r²SCAN-D4//ωB97X-D3(BJ) run on gaseous Mo(acac)⁻, quintet, anion of: (acetylacetonato)molybdenum (remark: a ground state's spin is unsure) finished: electronic energy of the septet relative to the quintet = 0.14 eV
ωB97M-V//ωB97X-D3(BJ) run on gaseous W(N2), name: (dinitrogen)tungsten (remark: a ground state's spin is unsure) finished: electronic energy of the septet relative to the quintet = 0.31 eV